First-principles data

crystal & space group & theory & remark & mixing energy relative to BaSrTi₂O₆ and BaSrHf₂O₆ in the R3m structure [meV/atom] \\
\hline
BaSrHfTiO6 & F-43m & GGA-PBE & doubtful: the cell and its end members may not have kept one structure & 5.520 \\